Simulation summary

When Mg2Cd2Se3Te (P3m1) (+3.6% biaxial strain in the (0001) plane, other dimensions held) is calculated with PBE0, the calculated smallest valence-to-conduction band gap at the same k-point is 2.372 eV. When Co6ZnGeC2 (P4/mmm) (+0.8% biaxial strain in the (001) plane) is calculated with PET-OMAD-S (machine-learned potential), the E_strain is 1.882 meV atom⁻¹ and the avg. in-plane stress (+ = tension) is 3.709 GPa. When the cadmium zinc oxide Cd5ZnO6 (P-3m1) is calculated with PBEsol, the density ρ is 8.031 g/cm³, the average distance from each atom to its closest neighbor is 2.305 Å, the unit-cell edge length a is 3.271 Å, the c-axis length is 16.14 Å and the average nearest-neighbor distance at the 6-coordinate Cd site is 2.345 Å. When In2SbBi (P4mm) (ε_biax = -1.2% in the (110) plane) is calculated with PBE+D3(BJ) (remark: doubtful), the electronic DOS in a window of about ±0.2 eV centered on the Fermi energy is 0.338 states/eV per atom and the E_strain is 2.026 meV atom⁻¹. When VNb2TaO8 (Pm) is calculated with MACE-MPA-0 (machine-learned potential), the compression modulus is 151 GPa. We ran PBEsol on the Pt-Ni-Al compound Pt3NiAl4 (R3) and found that its unit-cell edge length a is 6.806 Å, its c-axis length is 8.314 Å, its density ρ is 11.23 g/cm³, its average distance from each atom to its closest neighbor is 2.507 Å, its shortest bond length from Ni to its first coordination sphere is 2.498 Å and its longest Ni bond length in the first coordination shell is 2.595 Å. When SrHgOTe (Cmcm) is calculated with revPBE+D3(BJ) (remark: doubtful: it includes the strain energy of another functional's geometry), the heat of formation is -0.99 eV/atom. We ran SevenNet-l3i5 (machine-learned potential) on In5SbAs4 (Cm) (remark: without LO-TO splitting) and found that its highest-frequency Γ mode without LO–TO splitting is 200 cm⁻¹. When hexagonal lanthanum sesquioxide is calculated with PBEsol, the heat of formation is -3.49 eV/atom. In experiments on it, the formation enthalpy is -428.6 kcal/mol (hexagonal, 298 K). When Al4P3As (I-42m) (+1% biaxial strain in (001), no Poisson relaxation) is calculated with GFN1-xTB (tight binding), the E_strain is 2.019 meV atom⁻¹ and the avg. in-plane stress (+ = tension) is 1.465 GPa. When NiO (Fm-3m) (-3% biaxial strain in the (110) plane) is calculated with rigid-ion Morse (force field), the E_strain is 21.38 meV atom⁻¹ and the avg. in-plane stress (+ = tension) is -12.96 GPa. We ran LDA on GaAl3P2As2 (Pm) (+1.6% uniaxial strain parallel to [001]) (remark: doubtful) and found that its electron band mass is 0.16 m_0. We ran LAK on HfTi3Si3Ge (Pm) and found that its electronic DOS in a window of about ±0.2 eV centered on the Fermi energy is 0.252 states/eV per atom. We ran PBEsol on a 2D form of tungsten molybdenum sulfide WMoS4 (uniaxially strained by +3.2% along a shortest lattice vector, transverse dimensions unchanged) (remark: without LO-TO splitting) and found that its highest-frequency Γ mode without LO–TO splitting is 452 cm⁻¹. We ran PBEsol on WSe3 (P-1) (remark: without LO-TO splitting) and found that its highest-frequency Γ mode without LO–TO splitting is 286 cm⁻¹. When the Co-Ga-Al compound Co2GaAl2 (P3m1) is calculated with MACE-MPA-0 (machine-learned potential), the lowest q = 0 optical phonon frequency ν_opt (minus sign if imaginary) is 144.8 cm⁻¹.